Computed values

Crystal; Symmetry; Theory; Result
CoAs2O6; P-31m; r²SCAN+U; "rms displacement along one axis at 298 K (Co) 0.070 Å; rms displacement along one axis at 298 K (As) 0.054 Å; rms displacement along one axis at 298 K (O) 0.066 Å"
Zn2Ge2As3P; C2; DFT-r2SCAN; "rms displacement along one axis at 298 K (Zn) 0.103 Å; rms displacement along one axis at 298 K (Ge) 0.087 Å; rms displacement along one axis at 298 K (As) 0.087 Å; rms displacement along one axis at 298 K (P) 0.087 Å"
kukharenkoite Ba2Ce(CO3)3F; -; r²SCAN+U; "rms displacement along one axis at 298 K (Ba) 0.090 Å; rms displacement along one axis at 298 K (Ce) 0.078 Å; rms displacement along one axis at 298 K (C) 0.087 Å; rms displacement along one axis at 298 K (O) 0.110 Å; rms displacement along one axis at 298 K (F) 0.115 Å"
Sr2Zn2As3; C2/m; DFT-r2SCAN; "rms displacement along one axis at 298 K (Sr) 0.097 Å; rms displacement along one axis at 298 K (Zn) 0.107 Å; rms displacement along one axis at 298 K (As) 0.090 Å"
CrHf3Se8; R-3m; r²SCAN+rVV10; "rms displacement along one axis at 298 K (Cr) 0.104 Å; rms displacement along one axis at 298 K (Hf) 0.108 Å; rms displacement along one axis at 298 K (Se) 0.105 Å"
La2MgSnO6; P21/c; DFT-r2SCAN; "rms displacement along one axis at 298 K (La) 0.072 Å; rms displacement along one axis at 298 K (Mg) 0.069 Å; rms displacement along one axis at 298 K (Sn) 0.056 Å; rms displacement along one axis at 298 K (O) 0.083 Å"
Pt3In2; P6_3/mmc; DFT-r2SCAN; "rms displacement along one axis at 298 K (Pt) 0.075 Å; rms displacement along one axis at 298 K (In) 0.081 Å"
La3ZrSb5; P6_3/mcm; r²SCAN+rVV10; "rms displacement along one axis at 298 K (La) 0.090 Å; rms displacement along one axis at 298 K (Zr) 0.079 Å; rms displacement along one axis at 298 K (Sb) 0.088 Å"